Simulation summary

Calculations on a neutral Hf vacancy defect (next to 1 C and 3 N) in rhombohedral CHf2N (R3m, rhombohedral) (relative to the pure elements, supercell of 28 atoms) with r²SCAN yield a formation enthalpy of 3.93 eV.
Calculations on a neutral Mo vacancy defect (site 4 of 4) in cubic Mo15Nb (Pm-3m, cubic) (supercell of 32 atoms, under niobium-rich conditions) with r2SCAN+D3(BJ)-ATM yield a formation enthalpy of 3.26 eV.
Calculations on a neutral S vacancy defect in orthorhombic NiO4S (Cmcm, orthorhombic) (relative to the pure elements, supercell of 48 atoms) with PBEsol (remark: not the ground state) yield a formation enthalpy of 7.71 eV.
Calculations on a neutral C vacancy (site 2 of 4) in Hf7TiC8 (P4/mmm) (32-atom cell, from the pure elements) with r2SCAN+D3(BJ)-ATM yield a formation enthalpy of 1.89 eV.
With HSE06+D3(BJ), we obtain for a neutral H vacancy defect in rhombohedral BrH3S (R3m, rhombohedral) (relative to the pure elements, supercell of 35 atoms) (remark: doubtful: it includes the strain energy of another functional's geometry) a formation enthalpy of 1.38 eV.
With PBEsol+D3(BJ), we obtain for a neutral O interstitial defect in tetragonal Al3Ga2P5 (I-4m2, tetragonal) (relative to the pure elements, supercell of 50 atoms) (remark: doubtful: it includes the strain energy of another functional's geometry) a formation enthalpy of -2.20 eV.
With optB88-vdW, we obtain for a neutral C interstitial defect in trigonal Si2Ta (P3212, trigonal) (supercell of 27 atoms, under tantalum-rich conditions) (remark: doubtful: it includes the strain energy of another functional's geometry) a formation enthalpy of 3.62 eV.
With PBEsol, we obtain for a neutral Pt vacancy defect (site 1 of 5) in tetragonal AuPt12Sb3 (P4/mmm, tetragonal) (relative to the pure elements, supercell of 32 atoms) a formation enthalpy of 1.03 eV.